pristine Mo(110), reaction Mo(C6H6)2 → C12H11Mo* + H* (by C-H scission) at a full inhibitor layer of butanethiol (bound by BuSH → C4H9S* + ½ H2; 5.9 per nm²), less one molecule per cell,, 1.54 nm² cell by optB88-vdW//r²SCAN+rVV10 (remark: not checked against measurements; a spectator ligand has slipped on or left its metal; a structure isn't fully relaxed) → transition-state energy (relative to the separated reactants) 2.63 eV, shift of the transition-state energy by the inhibitor (inhibited less uninhibited surface, each at its best site) 5.26 eV, reaction energy (from the separated reactants to the adsorbed products) 1.59 eV